{"compound": "low-density a-InGaZnO4 (ρ = 5.53 g/cm³)", "system": "Zn atom (bonded to 5 O; 3.50 Å from the defect) at an O vacancy holding one H (charge +1; as H on metal; the missing O was bonded to 2 In, 1 Ga and 1 Zn; nearest metals Ga at 1.8 Å, In at 2.2 Å, In at 2.6 Å, Zn at 3.6 Å and Zn at 3.7 Å)", "method": "LAK on r²SCAN geometries", "remark": "such values missed their lab check; a learned potential made the glass; includes a lasting rearrangement of the glass; the sign means little, as η is near 1", "C_Q (e²qQ/h) of ⁶⁷Zn [MHz]": -18.6}